First-principles data

r2SCAN predicts that LaIr2Be2 in I4/mmm has a ρ of 11.21 g/cm³, a cohesive energy (E_coh) of 5.70 eV atom⁻¹ and a total DOS at the Fermi energy of 0.339 per eV per atom. r2SCAN gives BeB6C in C2/m, no. 12 a ρ of 2.53 g/cm³, a ΔE vs. competing phases of -39 meV atom⁻¹ and a cohesive energy (E_coh) of 6.26 eV atom⁻¹.